{"compound": "rhombohedral CsF₃Pb", "method": "HSE06 hybrid DFT", "theoretical energy gap [eV]": 4.75}
{"compound": "KSe", "space_group": "P6̄2m", "method": "HSE06 hybrid DFT", "theoretical minimum direct band gap [eV]": 2.22}
{"compound": "BeF₄Sn", "space_group": "C2", "method": "r2SCAN meta-GGA", "V/N [Å³/atom]": 14.6}
{"compound": "Li₄MgP₂", "space_group": "R3m", "method": "HSE06 hybrid DFT", "theoretical energy gap [eV]": 1.98}